NbMo7 [P4/mmm], at 5 GPa by DFT (PBEsol) → computed band gap Eg 0.0 eV
Zr₈Fe₃Pt [C222] by hybrid DFT (HSE06) → DOS within ~0.4 eV of EF 0.620 states/eV per atom
CsTlZn2P2 [P-3m1] by DFT (LDA) → V/N 24 Å³/atom
Hf₂ZrVN₄ [Pmmm], at 3 gigapascals by DFT (r2SCAN) → DOS within ~0.2 eV of EF 0.270 states/eV per atom, spin polarization ratio near the Fermi energy -4.30 %, max. atomic spin moment ms 1.932 μB
PaRu₂In [Fm3̄m], biaxially strained by +0.8% in the (001) plane by DFT (PBEsol) (remark: without LO-TO splitting) → highest Γ-point phonon frequency 166 1/cm
Hf₂V₃Fe [R3̄m] by DFT (r2SCAN) (remark: doubtful: two programs disagree under PBEsol) → real part of the complex refractive index at 589 nm 3.181, optical extinction coefficient at a wavelength of 589 nm 4.483, optical extinction coefficient at a wavelength of 193 nm 2.277
Lu4SiGeS2 [Cmmm] by PET-MAD-S 1.6 (machine-learned potential) → heat of formation -1.6 eV/atom
K₂FeFCl₄ [P4/mmm] by DFT (r2SCAN) (remark: not the ground state; doubtful) → orientationally averaged effective hole mass (harmonic average) 1.686 m₀
ordered Mg₀.₂₅Zn₀.₇₅Se [P3m1] by DFT (PBEsol) → orientationally averaged effective hole mass (harmonic average) 0.295 m₀, VRH shear modulus G 23.42 GPa, aggregate Young's modulus Y (VRH) 62.17 GPa, elastic stiffness constant C11 94.62 GPa, elastic stiffness constant C12 46.28 GPa
Lu₆TeSSe [Cm] by PET-OMat-S (machine-learned potential) → heat of formation -0.9 eV/atom
Co₂AuSn [P4/mmm], +2% (100) biaxial strain, out-of-plane dimension fixed by PET-OMat-S (machine-learned potential) → wavenumber of the lowest-lying optical phonon at the Brillouin zone centre (negative if imaginary) 70.33 1/cm
Cu5PdNi2 [I4/mmm] by SevenNet-l3i5 (machine-learned potential) → VRH shear modulus G 51.83 GPa, aggregate Young's modulus Y (VRH) 141.1 GPa, elastic stiffness constant C11 211.5 GPa, elastic stiffness constant C12 144.9 GPa, elastic stiffness constant C13 154.1 GPa, elastic stiffness constant C33 195.8 GPa